| Crystal | Space group | Theory | Remark | Result |
|---|---|---|---|---|
| bismuth cobalt sulfide (Bi₄CoS₇) | C2/m, no. 12 | r2SCAN meta-GGA | - | avg. spin mag. moment per Co (own + induced) 3 μ_B |
| potassium thallium sulfide (K₂Tl₂S₃) | C2/m, no. 12 | r2SCAN+rVV10 | - | closest Tl–S contact distance 2.66 Å; closest K–S contact distance 3.14 Å |
| Ba₂CuGeSi₂ | Fmmm, no. 69 | r2SCAN meta-GGA | metallic, and in good metals electrons carry most of the heat | κe at 300 K (Wiedemann–Franz, PBEsol) 5.1 W/(m·K); ratio of bulk to shear moduli (K/G) 1.33; longitudinal sound velocity 4.74 km/s; S-wave velocity VS 2.91 km/s; Debye-averaged speed of sound 3.21 km/s; θD 323 K; lower limit of lattice thermal conductivity 0.67 W/(m·K) |
| AuZn₂Sn intermetallic | Cm, no. 8 | r2SCAN meta-GGA | - | unscreened plasma frequency 7.12 eV; vF,rms 10.9 ×10⁵ m/s; resistivity–mean free path product (ρλ) 11.1 ×10⁻¹⁶ Ω m²; minimum plasma energy ħω_p 6.56 eV; maximum plasma energy ħω_p 7.40 eV; ρ0λ along the best axis 10.2 ×10⁻¹⁶ Ω m² |
| Sc₃CBi | Pm-3m, no. 221 | r2SCAN meta-GGA | - | reflectance dip wavelength 490 nm; R_min at the reflectivity dip 29 % |
| nickel iridium selenide (NiIrSe₄) | C2/m, no. 12 | r2SCAN+rVV10 | - | unscreened plasma energy of the conduction electrons 3.46 eV; smallest principal value of unscreened ħω_p 2.72 eV; energy of the lowest plasmon mode 21.65 eV; plasmonic quality factor −ε1/ε2 at 633 nm 0.17; fraction of incident sunlight absorbed by an opaque specimen 46 %; visible light transmission (VLT) through a 10 nm film 34 % |
| Y₄HfIn₅ intermetallic | P4/mmm, no. 123 | r2SCAN meta-GGA | - | smallest indium–indium separation d_min 3.07 Å; closest Hf–In contact distance 3.08 Å; closest Y–In contact distance 3.24 Å |
| Ba₃Pd₄Cu₄ intermetallic | I-43m, no. 217 | r2SCAN meta-GGA | - | Im ε_inter at ħω = 0.5 eV 12; Im ε_inter at ħω = 0.75 eV 23; Im ε_inter at ħω = 1 eV 33; Im ε_inter at ħω = 1.25 eV 34; Im ε_inter at ħω = 1.5 eV 29; Im ε_inter at ħω = 2 eV 20 |